First-principles data

## AgF (space group P-6m2)
r2SCAN results
nearest neighbours (Ag–F): 2.46 Å

## Fr2KTaPo4 (space group I-42m)
r2SCAN+rVV10 results
nearest neighbours (Ta–Po): 2.71 Å
nearest neighbours (K–Po): 3.49 Å
nearest neighbours (Fr–Po): 3.85 Å

## Fr2Bi2O5 (space group P1)
r2SCAN results
nearest neighbours (Bi–O): 1.99 Å
nearest neighbours (Fr–O): 2.95 Å

## SrMgF4 (space group I4_1/a)
r2SCAN results
nearest neighbours (Mg–F): 1.90 Å
nearest neighbours (Sr–F): 2.48 Å

## Li6Po2Se (space group I4/mmm)
r2SCAN results
nearest neighbours (Li–Se): 2.71 Å
nearest neighbours (Li–Po): 2.85 Å

## MnCo5 (space group Cmmm)
r2SCAN results
nearest neighbours (Co–Co): 2.41 Å
nearest neighbours (Mn–Co): 2.54 Å

## ordered ZrIn0.8Ga0.2 (space group P4/mmm)
r2SCAN results
nearest neighbours (Zr–Ga): 2.92 Å
nearest neighbours (In–In): 3.12 Å
nearest neighbours (Zr–Zr): 3.12 Å

## Co2VGe (space group P6_3/mmc)
r2SCAN results
nearest neighbours (Co–Ge): 2.34 Å
nearest neighbours (Co–V): 2.53 Å